Calculated properties

| Compound | Space group | System | Theory | Shortest distance from Sn to the nearest Sn [Å] | Shortest distance from Sn to the nearest Ru [Å] | Shortest distance from Ru to the nearest Ru [Å] |
|---|---|---|---|---|---|---|
| Ru | P63/mmc | randomly placed Sn atoms on Ru sites, 12.0 per 100 lattice sites | DFT (PBEsol) | 2.78 | 2.59 | 2.50 |